Calculated properties

Task: estimate the r²SCAN result for the (111) surface of CaF2-type CoSi2 (18.6 Å slab).
Answer: surface energy 1.71 J/m²